Calculated properties

Si(100)-(2×1) with every dimer capped by one OH and one H, the OH groups aligned on one side of the row, surface O atom (bonded to H, and to Si of the adsorbate; donating an H bond to O; 1.5 Å above the adsorbate-free surface's top heavy atom) beside reacted SiH2 (turned into H3OSi (with OH from the slab, on Si)), surface coverage 0.85 nm⁻² by HSE06 ΔSCF on r2SCAN+rVV10 geometries (remark: its lab check passed, but had no case like this; the surface is metastable, as it has a lower form; other products may be lower) → binding energy Eb of the oxygen 1s level with respect to the vacuum level of the surface without adsorbates (calibrated to one measured line) 536.24 eV
ZnO(0001) (wurtzite, hydroxylated, 5.6 bridging OH/nm²), surface O atom (bonded to 2 Zn, and to In of the adsorbate; 0.1 Å above the adsorbate-free surface's top heavy atom) beside the adsorbed product of the step O-InMe(dmp)* + H2O → O-In(OH)(dmp)* + CH4 (earlier: InMe2(dmp) binds at O-H and loses Me as CH4; dmp = 3-dimethylaminopropyl), surface coverage 0.92 nm⁻² by r2SCAN ΔSCF on r2SCAN+rVV10 geometries (remark: its lab check passed, but had no case like this; the slab has an unscreened polarization field; the slab's own field lowers the top's lines by roughly 0.2 eV against the substrate's; the product may have lower forms) → binding energy Eb of the oxygen 1s level with respect to the vacuum level of the surface without adsorbates (calibrated to one measured line) 532.39 eV, XPS chemical shift of O 1s from the substrate component -0.88 eV, initial-state contribution to the substrate-referenced oxygen 1s binding-energy shift -0.71 eV
amorphous SiO2 surface with F at an areal density of 4.1 atoms/nm², O atom (bonded to C and Hf, and to Si of the surface) of intact adsorbed Hf(OMe)4, surface coverage 0.69 nm⁻² by HSE06 ΔSCF on r2SCAN+rVV10 geometries (remark: its lab check passed, but had no case like this; one small patch, and a learned potential made the glass; the surface is metastable, as it has a lower form; at best metastable, as a reacted form is lower) → binding energy Eb of the oxygen 1s level with respect to the vacuum level of the surface without adsorbates (calibrated to one measured line) 539.05 eV, XPS chemical shift of O 1s from the substrate component 0.25 eV
clean anatase TiO2(101) surface, surface O atom (bonded to 2 Ti, and to B of the adsorbate; level with the adsorbate-free surface's top heavy atom) beside intact adsorbed BF3, surface coverage 0.86 nm⁻² by PBEsol ΔSCF on r2SCAN+rVV10 geometries (remark: its lab check passed, but had no case like this) → binding energy Eb of the oxygen 1s level with respect to the vacuum level of the surface without adsorbates (calibrated to one measured line) 536.38 eV, XPS chemical shift of O 1s from the substrate component 0.71 eV
β-Si3N4 (0001) surface holding 6.0 F atoms and 6.0 NH species per nm², O atom (bonded to N and Si of the surface) of adsorbed atomic O, surface coverage 0.67 nm⁻² by PBEsol ΔSCF on r2SCAN+rVV10 geometries (remark: its lab check passed, but had no case like this; a bond of the surface opens) → binding energy Eb of the oxygen 1s level with respect to the vacuum level of the surface without adsorbates (calibrated to one measured line) 537.78 eV
pristine surface of amorphous Al2O3, O atom (in CH3O; bonded to C, and to Al of the surface; accepting an H bond from O) of reacted MeOH (split into CH3O (on Al) and H (on O)), surface coverage 0.90 nm⁻² by HSE06 ΔSCF on r2SCAN+rVV10 geometries (remark: one small patch, and a learned potential made the glass; other products may be lower) → binding energy Eb of the oxygen 1s level with respect to the vacuum level of the surface without adsorbates (calibrated to one measured line) 537.24 eV, XPS chemical shift of O 1s from the substrate component 0.41 eV
bare monoclinic HfO2(001), surface O atom (bonded to Hf, and to O of the adsorbate; 0.1 Å below the adsorbate-free surface's top heavy atom) beside intact adsorbed RuO4, coverage 0.95 per nm² by PBEsol ΔSCF on r2SCAN+rVV10 geometries (remark: its lab check passed, but had no case like this; the surface is metastable, as it has a lower form; a bond of the surface opens; less sure, as electrons probably drifted into a level that the hole pulls down) → binding energy Eb of the oxygen 1s level with respect to the vacuum level of the surface without adsorbates (calibrated to one measured line) 537.65 eV, XPS chemical shift of O 1s from the substrate component 1.47 eV
(0001)-oriented hexagonal La2O3 with a hydroxylated surface carrying 10.0 OH sites per nm², surface O atom (bonded to H and 2 La, and to Al of the adsorbate; 0.2 Å above the adsorbate-free surface's top heavy atom) beside the adsorbed product of the step O-H* + AlCl3 → O-AlCl2* + HCl, surface coverage 0.83 nm⁻² by PBEsol ΔSCF on r2SCAN+rVV10 geometries (remark: its lab check passed, but had no case like this; one of several forms of this termination; the surface is metastable, as it has a lower form; the product may have lower forms; a little less sure, as it converged slowly) → binding energy Eb of the oxygen 1s level with respect to the vacuum level of the surface without adsorbates (calibrated to one measured line) 535.77 eV
clean monoclinic ZrO2(-111) surface, O atom (in ClOS; bonded to S, and to Zr of the surface) of reacted SOCl2 (split into ClOS (on O and Zr) and Cl (on Zr)), surface coverage 0.75 nm⁻² by r2SCAN ΔSCF on r2SCAN+rVV10 geometries (remark: its lab check passed, but had no case like this; other products may be lower) → binding energy Eb of the oxygen 1s level with respect to the vacuum level of the surface without adsorbates (calibrated to one measured line) 537.59 eV, XPS chemical shift of O 1s from the substrate component 2.44 eV, initial-state contribution to the substrate-referenced oxygen 1s binding-energy shift 1.83 eV, O 1s final-state shift vs. the substrate line 0.61 eV
Mo(110) surface with a 1/2 ML (2×1) oxygen overlayer in threefold sites, surface O atom (bonded to 3 Mo, and to Ti of the adsorbate; 0.1 Å above the adsorbate-free surface's top heavy atom; one of 2 alike) beside intact adsorbed Ti(NMe2)4, surface coverage 0.89 nm⁻² by r2SCAN ΔSCF on r2SCAN+rVV10 geometries (remark: its lab check passed, but had no case like this; at best metastable, as a reacted form is lower) → O 1s core-level binding energy (CLBE, Fermi-level reference, aligned to one measured peak) 530.38 eV
Ir(111), with a quarter layer of O in fcc hollows (2×2), surface O atom (bonded to 2 Ir, and to Ru of the adsorbate; 0.4 Å above the adsorbate-free surface's top heavy atom) beside the adsorbed product of the step Ru(EtCp)2 → Ru(EtCp)* + EtCp*, coverage 0.98 per nm² by PBEsol ΔSCF on r2SCAN+rVV10 geometries (remark: its lab check passed, but had no case like this; the product may have lower forms) → O 1s core-level binding energy (CLBE, Fermi-level reference, aligned to one measured peak) 530.23 eV
clean GaN(10-10) slab, O atom (bonded to C and Al, and to Ga of the surface) of intact adsorbed AlMe2(OiPr), surface coverage 1.01 nm⁻² by PBEsol ΔSCF on r2SCAN+rVV10 geometries (remark: its lab check passed, but had no case like this; at best metastable, as a reacted form is lower) → binding energy Eb of the oxygen 1s level with respect to the vacuum level of the surface without adsorbates (calibrated to one measured line) 536.83 eV
Ge(100)-(2×1), with one OH and one H on each dimer, and every OH on the same side of the row, surface O atom (bonded to H, and to Zn of the adsorbate; 0.7 Å below the adsorbate-free surface's top heavy atom) beside reacted ZnEt2 (split into C2H6OZn (with OH from the slab, on O) and C2H5 (on Ge)), coverage 0.78 per nm² by PBEsol ΔSCF on r2SCAN+rVV10 geometries (remark: its lab check passed, but had no case like this; other products may be lower) → binding energy Eb of the oxygen 1s level with respect to the vacuum level of the surface without adsorbates (calibrated to one measured line) 535.25 eV
bare β-Ga2O3(010), surface O atom (bonded to 2 Ga, and to Al of the adsorbate; 0.4 Å above the adsorbate-free surface's top heavy atom) beside reacted AlMe3 (split into C2H6Al (on Ga and O) and CH3 (on Ga)), coverage 0.73 per nm² by r2SCAN ΔSCF on r2SCAN+rVV10 geometries (remark: its lab check passed, but had no case like this; the surface is metastable, as it has a lower form; other products may be lower) → binding energy Eb of the oxygen 1s level with respect to the vacuum level of the surface without adsorbates (calibrated to one measured line) 537.76 eV, XPS chemical shift of O 1s from the substrate component 1.42 eV, initial-state contribution to the substrate-referenced oxygen 1s binding-energy shift 1.30 eV, O 1s final-state shift vs. the substrate line 0.12 eV
amorphous Al2O3 between Mo(110) electrodes with 6.2 more O per nm², O atom (bonded to 3 Al at 1.76 to 2.01 Å; 3.5 Å from the defect's centre; 3.5 Å into the amorphous Al2O3 from the electrode's outer plane) at La on Al's site (2.4 Å into the amorphous Al2O3 from the electrode's outer plane) in a stack by PBEsol ΔSCF on r2SCAN geometries (remark: atoms' shifts narrowly missed their lab check; one small model of the interface; the stack has a lower, rebuilt form; the oxide's binding energies are probably too high) → O 1s XPS peak position in binding energy (EF = 0, calibrated to one measured peak) 531.90 eV
rutile SnO2(110) bearing terminal and bridging OH at 4.7 and 4.7 nm⁻² respectively, surface O atom (bonded to 2 Sn, and to Ga of the adsorbate; 0.7 Å below the adsorbate-free surface's top heavy atom) beside the adsorbed product of the step O-GaMe2* + H2O → O-GaMe(OH)* + CH4 (earlier: GaMe3 binds at O-H and loses Me as CH4), surface coverage 0.78 nm⁻² by PBEsol ΔSCF on r2SCAN+rVV10 geometries (remark: its lab check passed, but had no case like this; the product may have lower forms) → binding energy Eb of the oxygen 1s level with respect to the vacuum level of the surface without adsorbates (calibrated to one measured line) 536.18 eV, XPS chemical shift of O 1s from the substrate component 0.24 eV